monoclinic WMoN2 (space group C2/m), +1% uniaxial strain along [010], other dimensions held
functional: DFT (PBE)
mean nearest-neighbour (NN) spacing: 2.179 Å
shortest bond length from W to its first coordination sphere: 2.161 Å
maximum first-shell bond length around tungsten: 2.199 Å

cubic AsSe (space group Fm-3m), on the lattice of AsTe
functional: DFT (PBE)
mean nearest-neighbour (NN) spacing: 2.967 Å
avg. NN distance at the Se site (6 neighbors): 2.967 Å

TaWN2 (space group Pmm2), +3% biaxial strain in the (100) plane, other dimensions held
functional: DFT (PBE)
mean nearest-neighbour (NN) spacing: 2.253 Å
shortest bond length from W to its first coordination sphere: 2.248 Å
maximum first-shell bond length around tungsten: 2.259 Å

tetragonal In3PSb2 (space group I4/mmm), +1.6% uniaxial strain along [100], other dimensions held
functional: DFT (r2SCAN)
mean nearest-neighbour (NN) spacing: 2.837 Å
shortest bond length from Sb to its first coordination sphere: 2.978 Å
maximum first-shell bond length around antimony: 3.204 Å

orthorhombic WTe2 (space group Pmn21), +1.5% shear strain between [010] and [100]
functional: PBE+D3(BJ)
mean nearest-neighbour (NN) spacing: 2.743 Å
shortest bond length from Te to its first coordination sphere: 2.711 Å
maximum first-shell bond length around tellurium: 2.818 Å

Hf2TiCN2 (space group P3m1), +1% biaxial strain in the (11-20) plane, other dimensions held
functional: DFT (PBE)
mean nearest-neighbour (NN) spacing: 2.226 Å
shortest bond length from N to its first coordination sphere: 2.220 Å
maximum first-shell bond length around nitrogen: 2.355 Å

monoclinic Si5GeSb8 (space group Pm), +3% uniaxial strain along [100], other dimensions held
functional: DFT (PBEsol)
mean nearest-neighbour (NN) spacing: 2.636 Å
shortest bond length from Sb to its first coordination sphere: 2.603 Å
maximum first-shell bond length around antimony: 2.742 Å

tetragonal Pb8Sb4OH2 (space group I4/mmm), on the lattice of Ba8Sb4OH2
functional: DFT (PBEsol)
mean nearest-neighbour (NN) spacing: 2.592 Å
d_avg (Pb site to first-shell neighbours): 2.577 Å

orthorhombic Fe4Co (space group Fmmm), +6.75% shear strain between [100] and [010]
functional: DFT (PBEsol)
mean nearest-neighbour (NN) spacing: 2.344 Å
shortest bond length from Fe to its first coordination sphere: 2.344 Å
maximum first-shell bond length around iron: 2.497 Å

rhombohedral Sn5SeTe4 (space group R-3m), +1% biaxial strain in the (0001) plane, other dimensions held
functional: DFT (PBEsol)
mean nearest-neighbour (NN) spacing: 3.116 Å
shortest bond length from Sn to its first coordination sphere: 3.022 Å
maximum first-shell bond length around tin: 3.163 Å

α-GeSe (space group Pnma), -3% biaxial strain in the (100) plane, other dimensions held
functional: rev-vdW-DF2
mean nearest-neighbour (NN) spacing: 2.583 Å
shortest bond length from Ge to its first coordination sphere: 2.583 Å
maximum first-shell bond length around germanium: 2.591 Å

WMoTe4 (space group P-6m2), -1.5% biaxial strain in the (0001) plane, other dimensions held
functional: rev-vdW-DF2
mean nearest-neighbour (NN) spacing: 2.724 Å
shortest bond length from W to its first coordination sphere: 2.728 Å
maximum first-shell bond length around tungsten: 2.728 Å

rhombohedral La2LuAlO6 (space group R-3), -2.25% biaxial strain in the (0001) plane, other dimensions held
functional: DFT (PBE)
mean nearest-neighbour (NN) spacing: 2.022 Å
shortest bond length from Lu to its first coordination sphere: 2.137 Å
maximum first-shell bond length around lutetium: 2.137 Å

orthorhombic IrCu3Al8 (space group C222), +3% biaxial strain in the (001) plane, other dimensions held
functional: DFT (r2SCAN)
mean nearest-neighbour (NN) spacing: 2.570 Å
shortest bond length from Ir to its first coordination sphere: 2.503 Å
maximum first-shell bond length around iridium: 2.624 Å

tetragonal HfTiO4 (space group P-4m2), on the lattice of HfZrO4
functional: DFT (PBE)
mean nearest-neighbour (NN) spacing: 2.014 Å
avg. NN distance at the Ti site (4 neighbors): 1.993 Å

trigonal TiSnS2Se2 (space group P3m1), on the lattice of HfSnS2Se2
functional: PBE+D3(BJ)
mean nearest-neighbour (NN) spacing: 2.574 Å
avg. NN distance at the Ti site (6 neighbors): 2.544 Å